DFT results

Task: estimate the r2SCAN result for LuNiGa [P-6m2, hexagonal].
Answer: enthalpy of formation -0.62 eV atom⁻¹

Q: What does TM give for RbKTl2Au4Te4 [C2/m, monoclinic] (remark: doubtful: it includes the strain energy of another functional's geometry)?
A: The enthalpy of formation is -0.34 eV atom⁻¹.

Task: estimate the AM05 result for TaHf2AlB8 [P6/mmm, hexagonal].
Answer: enthalpy of formation -0.73 eV atom⁻¹

Q: What does optB88-vdW give for LaCuGe2Si [I4mm]?
A: The enthalpy of formation is -0.42 eV atom⁻¹.